Simulation summary

## MoSeTe on GaS
r²SCAN+rVV10 results
binding energy: 14.5 meV/Å²
spacing: 3.76 Å
interface dipole: 0.00467 eV

## WSeS on SnSe2
r²SCAN+rVV10 results
binding energy: 15.1 meV/Å²
spacing: 3.41 Å
interface dipole: 0.0146 eV

## monolayer InSe stacked on monolayer SnSe
r²SCAN+rVV10 results
binding energy: 16.5 meV/Å²
spacing: 3.36 Å
interface dipole: 0.0252 eV

## monolayer BiITe stacked on monolayer GeBi2Te4
r²SCAN+rVV10 results
binding energy: 13.0 meV/Å²
spacing: 3.60 Å
interface dipole: -0.0178 eV

## monolayer phosphorene stacked on monolayer GaGeTe
r²SCAN+rVV10 results
binding energy: 15.9 meV/Å²
spacing: 3.68 Å
interface dipole: 0.147 eV

## Ca(OH)2 on PtS2
r²SCAN+rVV10 results
binding energy: 12.8 meV/Å²
spacing: 2.31 Å
interface dipole: -0.244 eV

## monolayer PbO stacked on monolayer MoSeTe
r²SCAN+rVV10 results
binding energy: 13.0 meV/Å²
spacing: 3.89 Å
interface dipole: -0.0770 eV

## monolayer Mo0.25W0.75Te2 stacked on monolayer PtSTe
r²SCAN+rVV10 results
binding energy: 15.9 meV/Å²
spacing: 3.90 Å
interface dipole: -0.0663 eV